First-principles data

Calculations on an Ag atom occupying a Zr lattice site (Ag_Zr) in monoclinic ZrO₂ in No. 14 (charge -1, atom: Ag with 4 O at 1.96 to 2.04 Å, part of the defect) with r2SCAN ΔSCF (remark: such values missed their lab check, which had only other elements) yield an Ag 3d BE shift due to initial-state effects, relative to the Ag-on-Zr defect at q = -3 of 5.95 eV.